Relaxed structures from a DFT study of interstitial H in amorphous In-Ga-Zn oxide (In:Ga:Zn = 3:1:1)

They can include metastable forms and reference structures, such as a clean host or a free molecule. Learned potentials proposed many of the starting structures, and made any amorphous part.

A periodic cell (Ga14HIn42O98Zn14, charge +1), relaxed in r2SCAN:
169
Lattice="12.9117 0 0 0 12.9117 0 0 0 12.9117" pbc="T T T"
O 7.885 2.792 0
O 0.644 3.396 0.047
O 10.637 3.069 0.154
O 12.25 5.961 0.269
O 10.082 7.889 0.252
O 2.131 8.212 0.509
Zn 8.752 9.361 0.571
In 12.141 1.744 0.657
O 8.038 12.376 0.715
O 10.948 12.766 0.715
O 8.95 5.564 0.758
O 4.87 8.767 0.841
In 5.992 11.261 0.904
In 3.695 6.824 1.073
O 0.846 0.493 1.183
O 3.76 11.451 1.208
In 7.112 1.356 1.33
O 12.08 9.52 1.282
In 3.877 0.715 1.425
Ga 7.127 5.966 1.431
In 0.873 5.207 1.475
In 12.775 11.553 1.495
O 5.295 5.546 1.631
O 3.095 2.752 1.724
In 9.24 3.646 1.661
In 10.827 6.429 1.684
Zn 0.853 8.585 1.915
O 9.313 10.199 2.241
O 5.751 0.1 2.267
O 7.278 7.582 2.4
In 9.544 12.403 2.358
O 8.951 1.638 2.511
O 10.855 4.543 2.574
O 5.892 2.773 2.715
O 0.188 6.945 2.695
O 7.768 4.724 2.793
O 2.84 5.865 2.81
In 4.155 4.166 2.937
In 5.512 8.665 2.876
O 1.112 10.383 2.87
O 6.458 10.51 2.875
Zn 10.977 9.595 3.041
Zn 2.944 11.148 3.002
O 12.26 1.79 3.122
In 1.531 2.057 3.145
O 2.85 0.242 3.247
O 11.4 11.691 3.189
H 5.676 2.061 3.337
O 0.839 4.116 3.297
O 10.12 7.417 3.374
O 3.728 9.462 3.525
Zn 8.146 10.186 3.808
Zn 6.19 12.173 3.976
In 11.815 3.714 4.157
Ga 6.868 4.065 4.23
In 8.217 7.207 4.224
O 8.271 12.152 4.211
In 1.375 6.165 4.333
Zn 9.152 2.068 4.39
O 3.213 2.805 4.507
In 12.168 0.095 4.585
O 11.829 8.992 4.687
O 5.178 4.615 4.775
O 7.306 2.41 4.949
Ga 11.251 7.281 4.855
O 5.727 8.052 4.9
In 0.786 9.864 4.919
O 1.097 0.958 5.149
O 12.202 5.758 5.075
In 3.276 0.769 5.31
O 9.955 3.608 5.313
O 7.558 5.593 5.344
O 8.345 9.028 5.321
O 5.134 12.885 5.335
O 10.408 0.901 5.428
O 1.849 7.999 5.39
In 4.043 9.289 5.569
O 2.512 10.831 5.642
Zn 5.639 6.325 5.75
O 12.695 11.479 5.939
In 9.122 12.353 6.122
O 12.417 3.073 6.205
O 1.668 5.103 6.237
O 9.989 7.15 6.235
In 3.506 3.996 6.28
O 5.593 10.427 6.571
Ga 0.778 1.912 6.7
Ga 7.004 2.093 6.707
In 9.094 5.072 6.67
O 3.947 6.132 6.696
Zn 6.765 8.958 6.677
Zn 10.551 2.446 6.949
Ga 9.614 8.884 6.931
O 10.038 10.735 6.873
In 12.636 5.073 7.022
O 2.565 2.116 7.11
O 7.588 0.305 7.222
O 5.345 1.676 7.35
In 2.212 7.159 7.353
In 5.466 12.338 7.37
Ga 2.436 10.729 7.492
O 7.966 3.377 7.572
O 6.094 7.231 7.592
O 3.329 9.081 7.671
O 10.846 4.408 7.846
O 0.18 6.932 7.831
In 11.926 10.96 7.778
O 3.34 12.291 7.792
O 8.204 9.115 8.138
O 4.559 4.13 8.162
O 0.268 1.123 8.311
O 10.055 1.119 8.304
Ga 4.796 5.987 8.444
O 0.917 10.324 8.413
O 10.993 8.941 8.49
O 8.722 5.785 8.62
In 2.249 0.79 8.878
Ga 5.046 2.559 8.938
In 7.416 7.406 9.183
In 8.107 0.671 9.305
Zn 7.39 4.243 9.262
O 3.294 6.828 9.262
Ga 10.131 4.742 9.521
Zn 3.99 8.709 9.515
O 5.969 12.448 9.506
In 12.172 7.417 9.607
O 11.668 11.658 9.748
In 11.568 1.023 9.79
O 6.14 5.687 9.787
O 3.763 1.736 9.914
O 6.696 2.368 9.88
In 9.706 9.842 9.895
O 8.479 11.571 10.243
O 5.816 8.779 10.287
O 11.165 3.295 10.397
O 0.653 5.999 10.509
In 0.762 10.588 10.499
O 2.125 12.357 10.496
O 10.842 6.093 10.593
In 6.572 10.705 10.571
O 8.666 8.15 10.662
O 8.747 4.347 10.814
O 2.538 9.212 10.81
O 9.432 1.121 10.978
In 4.38 0.128 11.104
O 12.456 8.89 11.081
In 2.252 7.021 11.301
O 12.709 0.993 11.548
In 12.352 4.622 11.61
Zn 5.393 5.496 11.585
Ga 9.459 2.852 11.671
Zn 6.214 2.641 11.809
O 4.68 3.772 11.807
In 9.047 6.474 11.815
O 4.885 11.134 11.811
O 4.319 7.081 11.887
O 10.106 10.279 12.002
In 9.544 12.275 12.119
Ga 1.328 0.134 12.166
Ga 5.888 8.242 12.204
O 2.905 1.114 12.445
O 6.902 6.669 12.488
In 2.809 3.307 12.591
Ga 11.404 9.047 12.564
O 7.081 9.774 12.593
O 1.084 11.16 12.579
O 5.59 0.967 12.678
In 3.088 10.006 12.747
O 2.418 5.422 12.907

A periodic cell (Ga14HIn42O98Zn14, charge +1), relaxed in HSE06:
169
Lattice="12.9117 0 0 0 12.9117 0 0 0 12.9117" pbc="T T T"
O 0.648 3.405 0.015
O 2.408 5.434 0.016
O 10.609 3.026 0.174
O 10.089 7.888 0.244
O 12.212 5.916 0.284
O 2.147 8.228 0.514
In 12.14 1.74 0.594
Zn 8.759 9.369 0.558
O 8.041 12.377 0.705
O 10.942 12.753 0.688
O 8.939 5.562 0.765
O 4.874 8.744 0.867
In 5.987 11.261 0.913
In 3.691 6.822 1.08
O 0.816 0.509 1.168
O 3.762 11.455 1.204
In 7.113 1.351 1.317
O 12.082 9.549 1.255
In 3.884 0.726 1.417
Ga 7.107 5.962 1.444
In 0.86 5.215 1.466
In 12.773 11.57 1.486
O 5.279 5.531 1.613
O 3.094 2.757 1.725
In 9.224 3.635 1.66
In 10.798 6.404 1.682
Zn 0.846 8.598 1.902
O 9.32 10.21 2.233
O 5.754 0.103 2.255
In 9.55 12.41 2.338
O 7.239 7.555 2.45
O 8.938 1.625 2.512
O 10.817 4.532 2.595
O 5.88 2.766 2.713
O 0.203 6.944 2.673
O 7.749 4.701 2.779
O 2.86 5.877 2.831
In 4.157 4.174 2.931
In 5.502 8.681 2.901
O 1.096 10.396 2.877
O 6.455 10.513 2.871
Zn 10.998 9.627 3.018
Zn 2.926 11.162 2.99
In 1.519 2.072 3.134
O 2.843 0.273 3.223
O 12.277 1.792 3.171
O 11.403 11.728 3.173
H 5.675 2.057 3.334
O 0.827 4.124 3.266
O 10.113 7.395 3.366
O 3.746 9.511 3.561
Zn 8.146 10.185 3.793
Zn 6.201 12.198 3.972
In 11.819 3.716 4.152
Ga 6.867 4.064 4.232
In 8.232 7.199 4.232
O 8.277 12.143 4.211
In 1.373 6.173 4.317
Zn 9.159 2.057 4.396
O 3.201 2.834 4.497
In 12.175 0.096 4.6
O 11.834 8.989 4.649
O 5.182 4.618 4.767
Ga 11.253 7.286 4.833
O 5.693 8.075 4.926
In 0.781 9.862 4.925
O 7.31 2.414 4.954
O 12.202 5.764 5.059
O 1.11 0.944 5.159
In 3.288 0.817 5.266
O 9.97 3.596 5.323
O 7.574 5.593 5.341
O 8.338 9.017 5.313
O 5.09 12.84 5.338
O 10.405 0.878 5.442
O 1.794 7.987 5.391
In 4.068 9.363 5.59
Zn 5.622 6.333 5.742
O 2.484 10.818 5.677
O 12.659 11.459 5.944
In 9.126 12.326 6.109
O 12.44 3.083 6.205
O 1.662 5.103 6.212
O 10.006 7.158 6.226
In 3.496 4.01 6.271
O 5.617 10.436 6.616
Ga 0.81 1.93 6.69
Ga 7.036 2.082 6.712
In 9.098 5.055 6.671
O 3.936 6.114 6.703
Zn 6.76 8.939 6.681
Ga 9.609 8.875 6.924
O 10.027 10.722 6.892
Zn 10.574 2.446 6.953
In 12.636 5.088 7
O 2.605 2.097 7.08
O 7.623 0.298 7.226
O 5.383 1.653 7.35
In 2.215 7.164 7.333
In 5.458 12.346 7.383
Ga 2.427 10.708 7.519
O 7.978 3.374 7.569
O 6.08 7.213 7.601
O 3.333 9.067 7.661
O 10.86 4.429 7.845
In 11.921 10.939 7.796
O 0.204 6.905 7.863
O 3.359 12.237 7.864
O 4.563 4.11 8.142
O 8.211 9.066 8.143
O 10.078 1.149 8.338
O 0.317 1.19 8.323
Ga 4.78 5.966 8.446
O 0.909 10.292 8.424
O 10.982 8.951 8.524
O 8.72 5.769 8.612
In 2.271 0.779 8.866
Ga 5.059 2.546 8.922
In 7.396 7.364 9.178
In 8.124 0.66 9.305
Zn 7.405 4.231 9.268
O 3.291 6.824 9.258
Ga 10.147 4.753 9.523
Zn 3.99 8.698 9.517
O 5.985 12.451 9.512
In 12.19 7.433 9.616
O 11.766 11.718 9.726
In 11.61 1.026 9.772
O 6.128 5.667 9.784
O 3.781 1.716 9.895
O 6.7 2.367 9.873
In 9.62 9.77 9.886
O 8.471 11.541 10.232
O 5.812 8.794 10.306
O 11.177 3.318 10.418
O 0.662 6.041 10.548
In 0.763 10.611 10.499
O 2.131 12.373 10.5
O 10.846 6.115 10.58
In 6.549 10.717 10.584
O 8.618 8.098 10.669
O 8.765 4.35 10.818
O 2.548 9.224 10.822
O 9.409 1.11 10.985
In 4.377 0.138 11.112
O 12.473 8.904 11.083
In 2.264 7.046 11.313
O 12.721 1.003 11.533
In 12.374 4.643 11.592
Zn 5.381 5.5 11.591
Ga 9.458 2.843 11.67
Zn 6.199 2.643 11.804
O 4.659 3.774 11.808
In 9.05 6.455 11.825
O 4.888 11.157 11.825
O 4.313 7.087 11.897
O 10.094 10.264 11.96
In 9.537 12.26 12.105
Ga 1.336 0.144 12.159
Ga 5.889 8.24 12.219
O 2.905 1.124 12.451
O 6.896 6.667 12.506
Ga 11.4 9.054 12.547
In 2.806 3.321 12.608
O 7.069 9.78 12.605
O 1.094 11.177 12.576
O 5.578 0.976 12.684
In 3.085 10.016 12.748
O 7.875 2.789 12.91

A periodic cell (Ga14HIn42O98Zn14, charge +1), relaxed in r2SCAN:
169
Lattice="12.9117 0 0 0 12.9117 0 0 0 12.9117" pbc="T T T"
O 0.672 3.411 0.044
O 2.468 5.441 0.033
O 10.687 3.118 0.159
O 12.307 5.948 0.297
O 10.123 7.937 0.291
O 2.143 8.264 0.475
In 12.144 1.733 0.608
O 10.948 12.758 0.689
O 9.013 5.638 0.832
O 4.897 8.935 0.763
In 6.063 11.206 0.848
O 8.057 12.383 0.758
Zn 8.619 9.079 0.98
H 5.509 3.421 1.116
In 3.673 6.922 1.117
O 3.841 11.535 1.136
O 0.854 0.533 1.227
In 7.144 1.38 1.319
O 12.087 9.559 1.291
In 3.985 0.81 1.489
In 0.917 5.165 1.498
Ga 7.21 6.141 1.523
In 12.792 11.579 1.476
In 9.248 3.682 1.639
In 10.917 6.467 1.711
O 2.956 2.763 1.791
Zn 0.874 8.606 1.898
O 5.621 2.967 1.978
O 5.401 6.315 2.132
O 5.821 0.132 2.274
O 7.601 7.8 2.426
O 9.322 10.248 2.372
In 9.58 12.432 2.361
O 8.968 1.675 2.502
O 10.8 4.598 2.644
O 7.656 4.686 2.702
O 0.212 6.964 2.721
O 2.815 5.778 2.807
In 5.573 8.559 2.821
O 1.143 10.415 2.856
O 6.39 10.495 2.912
Zn 3.028 11.076 2.897
In 1.487 1.971 3.138
In 4.095 4.095 3.057
Zn 11.014 9.632 3.068
O 12.217 1.79 3.155
O 11.444 11.72 3.205
O 2.93 0.198 3.273
O 0.811 4.088 3.347
O 3.636 9.213 3.284
O 10.251 7.514 3.387
Zn 8.073 10.294 3.866
Zn 6.208 12.257 3.954
In 11.781 3.7 4.169
O 8.269 12.248 4.25
Ga 6.942 4.241 4.293
In 1.352 6.072 4.344
In 8.398 7.413 4.346
Zn 9.114 2.079 4.382
In 12.15 0.141 4.616
O 3.269 2.771 4.566
O 7.23 2.491 4.828
O 5.215 4.658 4.785
O 11.823 9.072 4.789
Ga 11.355 7.327 4.881
In 0.739 9.98 4.892
O 5.675 8.257 5.034
O 1.129 0.964 5.139
O 12.199 5.758 5.128
In 3.329 0.715 5.331
O 9.912 3.626 5.327
O 7.604 5.744 5.3
In 3.688 8.881 5.329
O 10.387 0.946 5.444
O 1.756 7.932 5.395
O 5.081 12.534 5.419
O 8.238 9.202 5.459
O 2.577 10.702 5.564
Zn 5.669 6.424 5.754
O 12.732 11.559 5.982
O 12.411 3.062 6.199
O 9.946 7.241 6.153
In 9.129 12.393 6.173
In 3.533 3.987 6.313
O 1.679 5.077 6.292
Ga 6.994 2.167 6.616
Ga 0.814 1.935 6.69
In 9.11 5.116 6.669
O 3.945 6.183 6.652
Zn 6.604 9.086 6.841
O 10.066 10.794 6.939
Zn 10.556 2.454 6.958
Ga 9.614 8.957 6.957
O 2.59 2.135 7.122
In 12.647 5.038 7.063
O 7.59 0.426 7.197
O 5.309 1.761 7.233
In 2.181 7.117 7.418
Ga 2.531 10.689 7.432
O 7.883 3.492 7.475
In 5.471 12.459 7.467
O 6.114 7.219 7.611
O 3.405 9.025 7.559
O 3.29 12.347 7.678
O 10.839 4.409 7.849
In 11.993 10.937 7.813
O 0.151 6.916 7.852
O 5.886 10.497 7.948
O 4.563 4.171 8.164
O 8.263 9.06 8.21
O 0.309 1.228 8.331
O 10.059 1.152 8.328
Ga 4.809 6.013 8.441
O 1.017 10.267 8.376
O 11.027 8.979 8.523
O 8.751 5.797 8.622
In 2.275 0.829 8.899
Ga 5.068 2.572 8.891
Zn 7.423 4.29 9.25
In 7.414 7.377 9.229
In 8.121 0.715 9.326
O 3.316 6.841 9.265
Ga 10.166 4.757 9.541
Zn 4.051 8.724 9.459
O 5.991 12.811 9.56
In 12.212 7.459 9.656
O 11.925 11.769 9.713
In 11.623 1.033 9.799
O 6.711 2.502 9.842
O 6.127 5.681 9.816
O 3.781 1.837 9.938
In 9.591 9.779 9.89
In 6.409 10.749 10.046
O 8.399 11.557 10.174
O 5.864 8.72 10.315
O 11.201 3.295 10.402
O 0.713 6.023 10.52
In 0.824 10.624 10.485
O 2.232 12.399 10.511
O 10.899 6.093 10.612
O 8.686 8.062 10.695
O 8.794 4.361 10.826
O 2.612 9.247 10.764
O 9.467 1.095 10.997
In 4.432 0.184 11.145
O 12.581 8.881 11.145
In 2.283 7.078 11.337
O 12.798 1.034 11.553
In 12.404 4.639 11.611
Zn 5.429 5.541 11.625
Ga 9.52 2.843 11.667
O 4.997 11.131 11.666
Zn 6.29 2.651 11.765
O 10.283 10.361 11.796
In 9.104 6.462 11.869
O 4.343 7.097 11.949
In 9.456 12.2 12.115
Ga 1.404 0.166 12.189
Ga 5.976 8.326 12.216
O 4.853 3.848 12.252
O 2.967 1.163 12.494
In 2.837 3.329 12.641
O 6.919 6.677 12.579
Ga 11.401 9.117 12.55
O 1.151 11.206 12.579
O 5.667 0.993 12.654
O 7.229 9.703 12.731
In 3.192 10.051 12.684
O 7.965 2.796 12.888

A periodic cell (Ga14HIn42O98Zn14, charge +1), relaxed in HSE06:
169
Lattice="12.9117 0 0 0 12.9117 0 0 0 12.9117" pbc="T T T"
O 0.676 3.413 0.006
O 2.461 5.441 0.061
O 10.654 3.081 0.182
O 12.276 5.897 0.321
O 10.139 7.936 0.287
In 12.132 1.724 0.522
O 2.163 8.269 0.486
O 4.905 8.984 0.743
O 10.938 12.751 0.669
O 9.011 5.642 0.828
In 6.054 11.186 0.847
O 8.056 12.384 0.751
Zn 8.63 9.074 0.996
H 5.486 3.422 1.129
In 3.663 6.912 1.128
O 3.833 11.544 1.112
O 0.811 0.558 1.22
In 7.137 1.368 1.305
O 12.094 9.581 1.271
In 3.982 0.805 1.474
In 0.91 5.16 1.496
Ga 7.21 6.177 1.53
In 12.781 11.596 1.469
In 9.222 3.68 1.64
In 10.892 6.439 1.712
O 2.934 2.736 1.8
Zn 0.872 8.616 1.892
O 5.592 2.971 1.987
O 5.409 6.436 2.132
O 5.813 0.13 2.256
In 9.579 12.439 2.345
O 9.334 10.262 2.375
O 8.944 1.669 2.505
O 7.625 7.815 2.452
O 10.751 4.589 2.674
O 7.622 4.697 2.678
O 0.253 6.949 2.704
O 2.845 5.747 2.824
In 5.566 8.569 2.821
O 1.126 10.432 2.857
O 6.377 10.495 2.909
Zn 3.015 11.079 2.867
In 1.443 1.942 3.108
In 4.064 4.045 3.086
Zn 11.03 9.652 3.052
O 12.207 1.787 3.224
O 11.442 11.752 3.195
O 2.915 0.213 3.25
O 0.8 4.078 3.321
O 3.639 9.234 3.282
O 10.266 7.5 3.381
Zn 8.066 10.286 3.849
Zn 6.198 12.265 3.946
In 11.785 3.704 4.17
O 8.258 12.234 4.245
Ga 6.941 4.255 4.285
In 1.368 6.063 4.333
Zn 9.122 2.076 4.388
In 8.427 7.405 4.352
In 12.134 0.143 4.638
O 3.265 2.779 4.594
O 11.857 9.062 4.747
O 7.247 2.518 4.842
O 5.218 4.663 4.769
Ga 11.369 7.33 4.87
In 0.737 10.005 4.889
O 5.638 8.264 5.045
O 1.133 0.948 5.142
O 12.217 5.766 5.117
In 3.324 0.74 5.293
O 9.932 3.62 5.343
O 7.626 5.745 5.295
In 3.666 8.889 5.315
O 1.773 7.91 5.395
O 8.232 9.186 5.447
O 5.062 12.563 5.415
O 10.368 0.922 5.469
O 2.557 10.685 5.588
Zn 5.656 6.426 5.748
O 12.701 11.547 5.985
O 9.966 7.253 6.145
O 12.431 3.067 6.208
In 9.111 12.36 6.152
In 3.528 3.982 6.335
O 1.681 5.067 6.277
Ga 7.019 2.166 6.623
Ga 0.834 1.935 6.683
In 9.111 5.099 6.677
O 3.947 6.146 6.673
Zn 6.588 9.07 6.841
O 10.061 10.782 6.931
Zn 10.569 2.455 6.964
In 12.652 5.047 7.045
Ga 9.601 8.953 6.954
O 2.612 2.103 7.107
O 7.62 0.425 7.199
O 5.344 1.754 7.244
In 2.199 7.105 7.412
O 7.897 3.489 7.485
Ga 2.533 10.665 7.453
In 5.467 12.469 7.46
O 6.107 7.204 7.618
O 3.406 9.008 7.561
O 3.311 12.3 7.73
In 11.986 10.917 7.819
O 10.856 4.434 7.853
O 0.185 6.89 7.883
O 5.913 10.52 7.93
O 4.557 4.149 8.178
O 8.262 9.033 8.21
O 0.343 1.252 8.337
O 10.073 1.192 8.372
Ga 4.807 5.991 8.45
O 1.01 10.26 8.384
O 11.017 8.985 8.539
O 8.754 5.788 8.62
In 2.292 0.806 8.889
Ga 5.083 2.555 8.896
In 7.409 7.358 9.223
In 8.131 0.707 9.327
Zn 7.437 4.285 9.262
O 3.32 6.831 9.268
Ga 10.183 4.766 9.546
Zn 4.051 8.704 9.47
O 6.009 12.818 9.549
In 12.226 7.473 9.658
O 11.961 11.789 9.688
In 11.65 1.033 9.775
O 6.128 5.675 9.82
O 3.792 1.806 9.923
O 6.713 2.505 9.854
In 9.559 9.749 9.893
In 6.399 10.761 10.023
O 8.393 11.539 10.164
O 5.867 8.736 10.322
O 11.217 3.317 10.426
In 0.825 10.635 10.484
O 2.232 12.399 10.512
O 0.721 6.065 10.559
O 10.909 6.114 10.602
O 8.669 8.035 10.69
O 8.813 4.368 10.833
O 2.614 9.251 10.779
O 9.435 1.091 11.012
In 4.442 0.188 11.145
O 12.577 8.901 11.136
In 2.298 7.093 11.354
O 12.804 1.022 11.526
In 12.426 4.662 11.595
Zn 5.427 5.556 11.631
Ga 9.508 2.84 11.671
O 5.014 11.151 11.654
Zn 6.273 2.666 11.775
O 10.276 10.362 11.771
In 9.117 6.462 11.871
O 4.337 7.104 11.97
In 9.441 12.191 12.107
Ga 1.413 0.165 12.173
Ga 5.988 8.343 12.222
O 4.83 3.862 12.257
O 2.96 1.169 12.492
Ga 11.396 9.131 12.54
O 6.918 6.689 12.59
O 1.147 11.222 12.578
O 5.649 1.011 12.657
In 2.832 3.331 12.665
O 7.243 9.706 12.749
In 3.203 10.05 12.677
O 7.949 2.8 12.899
